Simulation summary

* the reaction Ru(cymene)(tmm)(g) + 14 O2(g) → Ru(s) + 14 CO2(g) + 10 H2(g), cymene: p-cymene, tmm: trimethylenemethane: ωB97M-V with measured sublimation enthalpies (remark: this method missed its lab check) change in enthalpy on reaction, ΔH, at 298 K -57.63 eV
* gas-phase reaction Se(NMe2)2 → SeH(NMe2) + MeN=CH2: transition-state theory on PBE0-D3(BJ) (remark: not checked against measurements) log10 of the high-pressure-limit rate constant in s⁻¹ at 200 °C -6.7, log10 of the high-pressure-limit rate constant in s⁻¹ at 300 °C -3.1, log10 of the high-pressure-limit rate constant in s⁻¹ at 400 °C -0.5
* the gas-phase reaction SnH2Br2 → SnHBr2 + H: PBE0-D3(BJ) bond strength as the dissociation enthalpy at T = 298 K 281.2 kJ mol⁻¹, reaction entropy change at 298 K, 1 bar 123 J/(mol K)
* gaseous HtBu-amd⁺, doublet, cation of: N,N'-di-tert-butylacetamidine: ωB97X-D3(BJ) minimum Hirshfeld group charge q(CH3) 0.07 e, maximum Hirshfeld partial charge among the CH3 groups 0.18 e, lowest Hirshfeld charge on any C atom not bonded to H 0.05 e, most positive charge from Hirshfeld population analysis among carbon atoms carrying no hydrogen 0.18 e, stockholder (Hirshfeld) charge on the N atom that carries no H -0.03 e, Hirshfeld charge of the NH group 0.12 e
* O-site N in amorphous Ga-Zn mixed oxide ([Ga]:[Zn] = 1:2), O site with Ga–O = 1.89 Å and Zn–O = 1.96, 2.01, 2.02 Å before defect formation: HISS (remark: a learned potential made the glass; not checked against measurements, and a related check on crystals missed; a single hole may be bound too weakly; one site in one model) effective correlation energy U -0.10 eV
* β-Ga2O3:Br (C2/m) with [Br] = 3.2×10²¹ cm⁻³ (5.56% of the O sites), periodic array of neutral dopants, site beside 3 Ga (1 of them tetrahedral), at the undoped r2SCAN lattice, no spin-orbit coupling: LAK on r2SCAN geometries (remark: not checked against measurements; forms that distort the whole host were lower) band velocity at the Fermi surface normalized to the undoped band's (corrected for the dopant array's band folding) 0.90, spectral weight of the unfolded band at the Fermi surface 74 %, Br contribution to the band at the Fermi level 2.1 %, host band weight on the substitution site before doping (at the Fermi surface) 3.2 %
* amorphous In-Ga-Zn oxide (In:Ga:Zn = 1:2:1), O atom (neighbours Ga at 1.82 Å (which has 4 O), Zn at 1.99 Å (4 O), In at 2.16 Å (4 O); 3.06 Å from the defect) at an O vacancy (charge +1; the missing O was bonded to 1 In and 2 Ga; nearest metals Ga at 1.7 Å, In at 1.8 Å, Ga at 2.8 Å, Zn at 3.3 Å and Ga at 3.4 Å): HSE06 on r2SCAN geometries (remark: not checked against measurements; a learned potential made the glass; this form is never the stable one in HSE06) Fermi contact coupling A_iso of ¹⁷O -46.2 MHz, ¹⁷O hyperfine coupling Axx (smallest-magnitude principal value) -30.9 MHz, principal value of A(¹⁷O) with the second-largest magnitude -31.4 MHz, principal ¹⁷O hyperfine coupling constant of largest magnitude -76.4 MHz
* gaseous RuHCl, name: chlorohydridoruthenium: ωB97X-D3(BJ) (remark: a ground state's spin is unsure) harmonic vibrational frequency of mode 1 of 3 (ascending order) 257 cm^-1, harmonic vibrational frequency of mode 2 of 3 (ascending order) 386 cm^-1, harmonic vibrational frequency of mode 3 of 3 (ascending order) 1856 cm^-1
* Ca-Zn-Sn compound CaZnSn in P63/mmc, after r2SCAN structural relaxation: HSE06 hybrid DFT (remark: its Fermi surface is small, so slight doping could change this greatly) average carrier speed at the Fermi level 5.90 ×10⁵ m/s
* Ta(CH3)3Cl2* → Ta(CH3)2Cl2* + CH3* on Al-terminated Al3Ta(110): rev-vdW-DF2 (remark: this method puts whole depositions too far uphill; an adsorbed state has a lower form, perhaps behind a barrier) reaction energy with each species adsorbed separately -1.88 eV
* the gas-phase dissociative ionization e⁻ + Mo(NtBu)(NH2) → Mo(NH2) + NtBu⁺ (rearranged) + 2 e⁻: B2GP-PLYP-D3(BJ)//ωB97X-D3(BJ) (remark: not checked against measurements; a structure keeps a stray imaginary mode) reaction threshold energy from thermochemistry at 0 K 11.02 eV
* isolated neutral Tc–Ag atom pair, state: lowest found, energy reference: free atoms: scalar-relativistic ωB97M-V (remark: not checked against measurements) energy relative to the separated atoms at R = 0.8 Å 563.4 eV, energy relative to the separated atoms at R = 0.9 Å 335.0 eV, energy relative to the separated atoms at R = 1 Å 205.7 eV, energy relative to the separated atoms at R = 1.1 Å 129.8 eV, energy relative to the separated atoms at R = 1.2 Å 83.55 eV, energy relative to the separated atoms at R = 1.3 Å 54.49 eV
* the gas-phase reaction MoO(NEt2)4 → MoO(NEt2)3 + NEt2: ωB97M-V//PBE0-D3(BJ) (remark: not checked against measurements) bond strength as the dissociation enthalpy at T = 298 K 128.2 kJ mol⁻¹, reaction Gibbs free energy at 298 K and 1 bar 53 kJ mol⁻¹, reaction Gibbs free energy at 500 K and 1 bar 4 kJ mol⁻¹, reaction Gibbs free energy at 700 K and 1 bar -43 kJ mol⁻¹
* a layer of atomic O on the Si-terminated IrSi(011) surface, axes b < a < c, 5.1 O atoms/nm²: RPBE on rescaled rev-vdW-DF2 geometries (remark: the same calculation in rev-vdW-DF2 missed its lab check on pure metals; the layer reconstructs the surface, and other reconstructions may be lower; metastable, as a structure with a displaced host atom lies lower) mean adsorption energy per O atom (O taken from gaseous H2O minus H2, negative if exothermic) 0.16 eV
* isolated neutral Fe–Co atom pair, state: lowest found, energy reference: free atoms: scalar-relativistic PBE0 (remark: not checked against measurements) energy relative to the separated atoms at R = 0.25 Å 7584.3 eV, energy relative to the separated atoms at R = 0.3 Å 4888.6 eV, energy relative to the separated atoms at R = 0.35 Å 3324.0 eV, energy relative to the separated atoms at R = 0.4 Å 2357.0 eV, energy relative to the separated atoms at R = 0.45 Å 1626.1 eV, energy relative to the separated atoms at R = 0.5 Å 1129.5 eV
* reaction WH2Cp2* → WH2(cyclo[CCHCHCHCH])(Cp)* + H* on W(110): harmonic transition-state theory on RPBE//rev-vdW-DF2 (remark: it probably has a faster way to split) log₁₀ of the forward rate constant kf (s⁻¹) at 200 °C 6.3, log₁₀ of the forward rate constant kf (s⁻¹) at 300 °C 7.6, log₁₀ of the forward rate constant kf (s⁻¹) at 400 °C 8.5, log10 of the backward rate constant in site⁻¹ s⁻¹ at 300 °C and unit coverages -0.5, log₁₀ of the surface reaction probability per collision from the gas phase at 300 °C 0.0
* zinc- and hafnium-codoped wurtzite AlN, with 8.33% and 8.33% of cation sites occupied, respectively, (0001) layer biaxially strained by -1%, one Al40Zn4Hf4N48 quasirandom cell, no configurational averaging: DFT-LDA (remark: the same calculation in HSE06 missed its lab check) theoretical electronic band gap (counting any defect levels) 2.50 eV
* initially bare Al(100), after adsorbing 6.3 Cl per nm², reaction Cl(g) → Cl(surface), 1.27 nm² cell: r2SCAN+rVV10 (remark: this method missed its lab check; a rebuilt layer, which a real surface needn't reach) mean ΔE_rxn from zero up to this coverage -3.70 eV
* In-Ga-Zn oxide (amorphous, 4:2:3 metal atomic ratio), O atom (bonded to 3 In and 1 Zn; to 2 In and 1 Zn without the defect; 2.99 Å from the defect) at an O vacancy (charge +2; the missing O was bonded to 1 In, 1 Ga and 2 Zn; nearest metals Zn at 2.1 Å, In at 2.5 Å, Ga at 2.6 Å, Zn at 2.7 Å and Zn at 3.5 Å): LAK on r2SCAN geometries (remark: such values missed their lab check; a learned potential made the glass; includes a lasting rearrangement of the glass) C_Q (e²qQ/h) of ¹⁷O 2.28 MHz
* hydroxylated α-Al2O3(0001), with 15.3 bridging OH per nm², etch step *Al + *OH + HCl(g) + H2O(g) → *Al-Cl + H2O(g) + H2O(g) (HCl turning OH into H2O, with H2O as the proton's relay), 1.37 nm² cell: ωB97M-V//r2SCAN+rVV10 (remark: not checked against measurements; a barrierless path may exist; a higher saddle may lie on the way; a lower path may exist; the saddle covers only a later part of the step; the saddle covers only part of the step; the saddle may be that of another motion) reverse barrier from the adsorbed products 0.55 eV
* amorphous InGaZnO4 of low density (5.53 g/cm³), O atom (of a hydroxyl; neighbours In at 2.19 Å (which has 6 O), In at 2.20 Å (6 O); H at 0.965 Å; 0.97 Å from the defect) at interstitial H (charge +1; as a hydroxyl; nearest metals In at 2.7 Å, In at 2.7 Å, Ga at 2.9 Å, In at 3.6 Å and Ga at 4.0 Å), 1 eV broadening, energy scale calibrated to ZnO's measured peak: r2SCAN with half a core hole (remark: not checked against measurements; a learned potential made the glass) peak absorption cross section at the oxygen K edge (1st peak out of 3) 0.96 Mb, O K-edge XANES peak height (absolute cross section, 2nd of 3 peaks) 0.87 Mb, O K-edge absorption cross section at the 3rd of 3 peaks 0.54 Mb
* H2* + F* -> HF* + H* step on the Ir(211) slab: rev-vdW-DF2 (remark: not checked against measurements) reaction energy with each species adsorbed separately -0.63 eV
* antipolar orthorhombic Pbca Hf0.5Zr0.5O2 with a calcium cation fraction of 3.12% and a compensating oxygen-vacancy concentration of 1.56% of O sites, in-plane cell vectors of the polar phase's (001) plane scaled by +1% biaxial strain, own orientation of lowest energy, one special quasi-random Zr16Hf15CaO63 cell: r2SCAN+rVV10 (remark: not checked against measurements) relative energy (polar Pca2_1 film = 0) -19.3 meV per formula unit
* clean copper (111) surface, reaction Mo(NtBu)2(NMe2)2 → C12H29MoN4* + H* (by C-H scission; Mo(NtBu)2(NMe2)2 = bis(tert-butylimido)bis(dimethylamido)molybdenum), 1.48 nm² supercell: rev-vdW-DF2//r2SCAN+rVV10 (remark: r2SCAN+rVV10 missed its lab check on barriers) energy barrier with respect to the adsorbed state 1.06 eV, energy of the transition state with respect to the separated reactants -0.17 eV